Calculated properties

| compound | system | functional | remark | result |
|---|---|---|---|---|
| the aqueous cleavage of the Si-C bond of Si(CH2SiH3)F2-CH2SiH3 (a cluster model of SiC or SiCO) by water | 3 further explicit waters, in pure water, direct path with no adduct | ωB97M-V/SMD//B3LYP-D4 | this method missed its lab check; the change with temperature is unreliable | Gibbs energy barrier at 80 °C (largest rise from the reactants or any minimum reached first) 180.1 kJ/mol; log10 of the Eyring rate per bond in s⁻¹ (80 °C, in pure water) -13.8; Gibbs energy barrier at 160 °C (largest rise from the reactants or any minimum reached first) 194.5 kJ/mol; log10 of the Eyring rate per bond in s⁻¹ (160 °C, in pure water) -10.5 |
| SiF₃–CH₃ + OH⁻(aq) (Si–C cleavage, low-k SiCOH cluster model) | 1 further explicit water, etchant at 1 mol/L, associative path | ωB97M-V/SMD//B3LYP-D4 | this method missed its lab check; the change with temperature is unreliable; with so few waters the separated reactants lie too high, so the etchant seems too reactive | Gibbs energy barrier at 80 °C (largest rise from the reactants or any minimum reached first) 146.1 kJ/mol; log10 of the Eyring rate per bond in s⁻¹ (80 °C, 1 mol/L of etchant) -8.7 |
| attack of H₂SO₄(aq) that breaks the Si–N bond of Si(OH)₃-N(SiH₃)₂ (a cluster representing silicon nitride) | 3 more waters included explicitly, 1 mol dm⁻³ etchant with its components already associated, proceeds associatively | ωB97M-V/SMD//B3LYP-D4 | this method missed its lab check; the change with temperature is unreliable; ωB97M-V's Si-N barriers are far below those from measured etch rates | Gibbs energy barrier at 80 °C (largest rise from the reactants or any minimum reached first) 53.1 kJ/mol; log10 of the Eyring rate per bond in s⁻¹ (80 °C, 1 mol/L of preassociated etchant) 5.0; Gibbs energy barrier at 160 °C (largest rise from the reactants or any minimum reached first) 69.4 kJ/mol; log10 of the Eyring rate per bond in s⁻¹ (160 °C, 1 mol/L of preassociated etchant) 4.6 |
| aqueous reaction of OH⁻ with [Ga(OH)₃-OSi(OH)₃]⁻ (a cluster representing a silicate of Ga) that breaks the Ga–O bond | extra explicit H2O: 3, etchant: 1 mol/L, reaction type: hydrolysis | ωB97M-V/SMD//B3LYP-D4 | this method missed its lab check; the change with temperature is unreliable; continuum solvation is poor at so high a charge; the metal has fewer neighbors than in many solids, so may react far more easily than its film; the metal may hold too few waters; ωB97M-V's barriers on metals are below measured ones; forms with a further bridge, which can be much lower, were left out | Gibbs energy barrier at 80 °C (largest rise from the reactants or any minimum reached first) 43.3 kJ/mol; log10 of the Eyring rate per bond in s⁻¹ (80 °C, 1 mol/L of etchant) 6.5 |
| aqueous cleavage of the Si-Si bond of Si(BH3⁻)(SiH3)(OH)-SiH3 (a cluster model of silicon with boron) by HF | direct mechanism with no adduct intermediate, 3 additional explicit waters, etchant concentration 1 mol/L | ωB97M-V/SMD//B3LYP-D4 | this method missed its lab check; the change with temperature is unreliable | Gibbs energy barrier at 80 °C (largest rise from the reactants or any minimum reached first) 107.8 kJ/mol; log10 of the Eyring rate per bond in s⁻¹ (80 °C, 1 mol/L of etchant) -3.1 |
| the aqueous cleavage of the Si-N bond of Si(NHSiH3)3-NH2 (a cluster model of silicon nitride) by water (helped by acetic acid) | 3 further explicit waters, etchant at 1 mol/L, associative path | ωB97M-V/SMD//B3LYP-D4 | this method missed its lab check; the change with temperature is unreliable; ωB97M-V's Si-N barriers are far below those from measured etch rates | Gibbs energy barrier at 80 °C (largest rise from the reactants or any minimum reached first) 46.4 kJ/mol; log10 of the Eyring rate per bond in s⁻¹ (80 °C, 1 mol/L of etchant) 6.0 |
| HF₂⁻ attack on a MoO₂(OH)-OMoO₂OH cluster representing MoO₃ with Mo–O bond rupture in aqueous medium | 3 additional explicit water molecules, 1 M etchant, pathway in which the metal first binds the incoming group | ωB97M-V/SMD//B3LYP-D4 | this method missed its lab check; the change with temperature is unreliable; rough, as its top isn't a saddle; the metal has fewer neighbors than in many solids, so may react far more easily than its film; the metal may hold too few waters; ωB97M-V's barriers on metals are below measured ones; forms with a further bridge, which can be much lower, were left out | Gibbs energy barrier at 80 °C (largest rise from the reactants or any minimum reached first) 42.7 kJ/mol; log10 of the Eyring rate per bond in s⁻¹ (80 °C, 1 mol/L of etchant) 6.6 |
| aqueous cleavage of the Si-O bond of Si(CH3)3-OSi(OH)3 (a cluster model of a silylated oxide or low-k film) by NH2OH (by its O) | direct mechanism with no adduct intermediate, 3 additional explicit waters, etchant concentration 1 mol/L | ωB97M-V/SMD//B3LYP-D4 | this method missed its lab check; the change with temperature is unreliable; a lower path may exist | Gibbs energy barrier at 80 °C (largest rise from the reactants or any minimum reached first) 127.2 kJ/mol; log10 of the Eyring rate per bond in s⁻¹ (80 °C, 1 mol/L of etchant) -5.9 |
| the aqueous oxidation of the Si-Ge bond of SiH(GeH3)(OH)-GeH3 (a cluster model of SiGe) by HO2⁻ | 3 further explicit waters, etchant at 1 mol/L, multistep oxidation | ωB97M-V/SMD//B3LYP-D4 | this method missed its lab check; the change with temperature is unreliable; ωB97M-V's barriers for Ge and SiGe are far above those from measured etch rates | Gibbs energy barrier at 80 °C (largest rise from the reactants or any minimum reached first) 34.1 kJ/mol; log10 of the Eyring rate per bond in s⁻¹ (80 °C, 1 mol/L of etchant) 7.8 |
| the aqueous cleavage of the Si-H bond of Si(SiH3)(OH)2-H (a cluster model of silicon) by HF | 3 further explicit waters, etchant at 1 mol/L, associative path | ωB97M-V/SMD//B3LYP-D4 | this method missed its lab check; the change with temperature is unreliable | Gibbs energy barrier at 80 °C (largest rise from the reactants or any minimum reached first) 74.7 kJ/mol; log10 of the Eyring rate per bond in s⁻¹ (80 °C, 1 mol/L of etchant) 1.8 |
| aqueous-phase Si–C scission by OH⁻ in the Si(OH)₃-CH₂SiH₃ cluster model of SiC or SiCO | 6 additional explicit water molecules, 1 M etchant, associative mechanism | ωB97M-V/SMD//B3LYP-D4 | this method missed its lab check; the change with temperature is unreliable; B3LYP-D4 and ωB97M-V disagree, so the saddle may be misplaced | Gibbs energy barrier at 80 °C (largest rise from the reactants or any minimum reached first) 111.5 kJ/mol; log10 of the Eyring rate per bond in s⁻¹ (80 °C, 1 mol/L of etchant) -3.6 |
| rupture of the Si–N bond of Si(NH₂)₃-NHSiH₃ (a molecular model of silicon nitride) by the HF₂⁻ anion together with the NH₄⁺ cation in water | 3 more waters included explicitly, 1 mol dm⁻³ etchant with its components already associated, proceeds associatively | ωB97M-V/SMD//B3LYP-D4 | this method missed its lab check; the change with temperature is unreliable; probably overstates the barrier, as another protonated group would leave first; ωB97M-V's Si-N barriers are far below those from measured etch rates | Gibbs energy barrier at 80 °C (largest rise from the reactants or any minimum reached first, even off the path) 43.1 kJ/mol; log10 of the Eyring rate per bond in s⁻¹ (80 °C, 1 mol/L of preassociated etchant) 6.5 |
| Si-O cleavage by aqueous HO₂⁻ (O-O bond preserved) in a Si(OSiH₃)₃-OH cluster representing SiO₂ | 3 additional explicit water molecules, 1 M etchant, associative mechanism | ωB97M-V/SMD//B3LYP-D4 | this method missed its lab check; the change with temperature is unreliable | Gibbs energy barrier at 80 °C (largest rise from the reactants or any minimum reached first) 75.9 kJ/mol; log10 of the Eyring rate per bond in s⁻¹ (80 °C, 1 mol/L of etchant) 1.6 |
| Zr-O bond scission in Zr(OH)₃-OSi(OH)₃ (Zr silicate cluster model) by aqueous HF in the presence of H₃O⁺ | explicit solvation by 3 extra waters, 1 molar etchant in preassociated form, bond from metal to entering group formed first | ωB97M-V/SMD//B3LYP-D4 | this method missed its lab check; the change with temperature is unreliable; the metal has fewer neighbors than in many solids, so may react far more easily than its film; the metal may hold too few waters; ωB97M-V's barriers on metals are below measured ones; forms with a further bridge, which can be much lower, were left out | Gibbs energy barrier at 80 °C (largest rise from the reactants or any minimum reached first) 67.2 kJ/mol; log10 of the Eyring rate per bond in s⁻¹ (80 °C, 1 mol/L of preassociated etchant) 2.9 |
| Si-N cleavage reaction in silicon nitride wet etching by aqueous NH₂O⁻ (model cluster Si(NH₂)₃-NHSiH₃) | 3 additional explicit water molecules, 1 M etchant, associative mechanism | ωB97M-V/SMD//B3LYP-D4 | this method missed its lab check; the change with temperature is unreliable; ωB97M-V's Si-N barriers are far below those from measured etch rates | Gibbs energy barrier at 80 °C (largest rise from the reactants or any minimum reached first) 71.8 kJ/mol; log10 of the Eyring rate per bond in s⁻¹ (80 °C, 1 mol/L of etchant) 2.3 |
| B-O bond cleavage in [BF₂(OH)-OH]⁻ by HF in aqueous solution | microsolvated by 3 additional H2O, c(etchant) = 1 mol/L, dissociative path | ωB97M-V/SMD//B3LYP-D4 | this method missed its lab check; the change with temperature is unreliable; rough, as its top isn't a saddle | Gibbs energy barrier at 80 °C (largest rise from the reactants or any minimum reached first) 69.8 kJ/mol; log10 of the Eyring rate per bond in s⁻¹ (80 °C, 1 mol/L of etchant) 2.5 |